With DFT (PBE), we obtain for WTiO4 (Cmmm) (6 GPa) an electronic density of states near the Fermi level (within about 0.2 eV) of 0.574 states/eV per atom. Calculations on InBi (F-43m) with DFT (PBE) (remark: doubtful) yield an electronic density of states near the Fermi level (within about 0.2 eV) of 0.078 states/eV per atom. Calculations on AgCu2Al3 (P4/mmm) (keeping the CoCu2Al3 lattice) with DFT (PBE) yield an electronic density of states near the Fermi level (within about 0.2 eV) of 0.278 states/eV per atom. Calculations on YCo2Ge2 (I4/mmm) with SCAN yield an electronic density of states near the Fermi level (within about 0.2 eV) of 0.451 states/eV per atom. With r2SCAN meta-GGA, we obtain for MgCu2-type LuAl2 (under biaxial strain of -0.75% in the (001) plane) an electronic density of states near the Fermi level (within about 0.2 eV) of 0.538 states/eV per atom. Calculations on ordered Zr0.5Ti0.5Si (Pmmm) with r2SCAN meta-GGA (remark: doubtful: the k-mesh, or the interpolation on it, may be too coarse) yield an electronic density of states near the Fermi level (within about 0.2 eV) of 0.451 states/eV per atom and a mean carrier speed at the Fermi energy of 5.117 10⁵ m/s. With DFT (PBEsol), we obtain for Pd2AuIn (Fm-3m) (2.5 GPa) an electronic density of states near the Fermi level (within about 0.2 eV) of 0.376 states/eV per atom and a mean carrier speed at the Fermi energy of 9.085 10⁵ m/s. With DFT (PBEsol), we obtain for ZrMoN2 (P-6m2) (shear strain of +1.5% between the [1-100] and [11-20] directions) an electronic density of states near the Fermi level (within about 0.2 eV) of 0.532 states/eV per atom, an E_strain of 1.111 meV/atom and a shear stress of 2.222 GPa.